{"compound": "Sc3Se", "space_group": "Cmcm", "method": "r2SCAN", "theoretical density [g/cc]": 4.17, "energy above the convex hull of competing phases [meV per atom]": 26, "E_coh per atom [eV per atom]": 4.54, "density of states at the Fermi level [per eV per atom]": 0.68}
{"compound": "Ta6AlC4", "space_group": "Cmcm", "method": "r2SCAN", "theoretical density [g/cc]": 13.71, "energy above the convex hull of competing phases [meV per atom]": 68, "E_coh per atom [eV per atom]": 8.05, "density of states at the Fermi level [per eV per atom]": 0.36}
{"compound": "orthorhombic Y₂Cu₂O₅", "space_group": "Pnma", "method": "r²SCAN+U", "theoretical density [g/cc]": 5.16, "energy above the convex hull of competing phases [meV per atom]": 49}
{"compound": "Sr9Pb3N2", "space_group": "P-3m1", "method": "r2SCAN", "theoretical density [g/cc]": 5.37, "energy above the convex hull of competing phases [meV per atom]": -23, "E_coh per atom [eV per atom]": 3.21, "density of states at the Fermi level [per eV per atom]": 0.47}